First-principles data

orthorhombic TaBa2As3 [Pnma], temperature: 300, carriers: electrons, doping: 19 by strained cells' stresses (r²SCAN+rVV10) -> longitudinal modulus, as AMSET was given it 73 GPa
hexagonal AlHf2(10-10) [P6_3/mmc] by r²SCAN -> surface energy 2.14 J/m²
triclinic SnGdI8O23Cl [P1] by rev-vdW-DF2 (remark: the magnetic order is undecided) -> net magnetic moment 0.21 μB per atom
rhombohedral TiKO2 [R-3m] by r²SCAN -> shear modulus 64 GPa, Young's modulus 161 GPa